Simulation summary

Compound  Symmetry  System  Method  Result
Zr3Ti3CoS2  P-62m  -  HSE  density of states within about 0.4 eV of the Fermi level 0.479 states/eV per atom; shear modulus (Hill average) 90.82 GPa; Young's modulus (Hill average) 227.7 GPa; elastic constant C11 253.7 GPa; elastic constant C12 84.67 GPa; elastic constant C13 112.7 GPa
Ca2Pt3AlGe4  P-4m2  neutral Pt-on-Ge antisite (site 3 of 3), 30-atom cell  HSE  density of states within about 0.4 eV of the Fermi level 0.354 states/eV per atom
Pt2B  P63/mmc  -  HISS  density of states within about 0.4 eV of the Fermi level 0.375 states/eV per atom
Hf$_6$CO$_2$  P-31m, No. 162  -  vdW-DF2  density of states within about 0.4 eV of the Fermi level 0.742 states/eV per atom